DFT results

compound  symmetry  method  modulus of rigidity (G) [GPa]  E [GPa]
Nd7CO10  P-1  r2SCAN  45  122
Ga₃ScO₆  P2₁/m, No. 11  r2SCAN  74  193
CuNd₂BaO₅  P4/mbm, No. 127  r2SCAN  66  170
TiGeSe  P4/nmm, No. 129  r²SCAN+rVV10  80  196